Computed values

- Bi10Se3 (space group R-3m), (0001) facet: r²SCAN+rVV10 work function 4.16 eV